[Stillinger-Weber (force field)] HgZnSe2 [Cm, monoclinic]: cell volume per atom = 25.3 Å³/atom
[PBEsol] Pd4AuIn [C2/m, monoclinic], -1.6% biaxial strain in the (001) plane: cell volume per atom = 15.5 Å³/atom